Computed values

[HfCl5(H2O)]⁻(aq), geometry: octahedral, multiplicity: 1
functional: ωB97M-V/SMD//B3LYP-D4 with no outer waters
WBI_min(Hf–Cl): 0.74
highest hafnium–chlorine Wiberg bond order: 0.88
Hf–O(water) Wiberg bond order: 0.35

reduced-density amorphous InGaZnO4 (ρ = 4.75 g cm⁻³), Zn atom (bonded to 4 O; 2.87 Å from the defect) at an O vacancy holding two H (charge +2; as one H on metal and a hydroxyl; the missing O was bonded to 1 In and 3 Zn; nearest metals Zn at 1.9 Å, In at 1.9 Å, Zn at 2.0 Å, Zn at 3.1 Å and Zn at 3.2 Å)
functional: LAK on r2SCAN geometries
remark: such values missed their lab check; a learned potential made the glass
⁶⁷Zn quadrupole coupling constant (C_Q): -7.1 MHz

aqueous cleavage of the Si-P bond of SiH2(OH)-PH2 (a cluster model of phosphorus-doped silicon) by F⁻, 3 added explicit waters, c(etchant) = 1 mol/L, along the associative path
functional: PBE0-D3(BJ)/SMD//B3LYP-D4
remark: this method missed its lab check
Gibbs free energy barrier at 25 °C (largest rise from the reactants or any preceding minimum): 44.7 kJ mol⁻¹
per-bond log10 TST rate (rate in s⁻¹) for 1 M etchant at T = 25 °C: 5.0

bare ruthenium(0001), reaction Ru(dmbd)(CO)3 → Ru(dmbd)(CO)2* + CO* (Ru(dmbd)(CO)3 = tricarbonyl(2,3-dimethylbutadiene)ruthenium) at a full inhibitor layer of acetylacetone (enol) (bound by Hacac → C5H7O2* + ½ H2; 2.5 per nm²), surface cell area 1.57 nm²
functional: r2SCAN+rVV10
remark: the inhibitors move aside, over an unknown barrier
TS Ru···C distance, shorter reacting contact: 1.99 Å
longer active Ru-C distance in the transition state: 2.58 Å
transition-state Ru–Ru separation at the reaction centre: 2.82 Å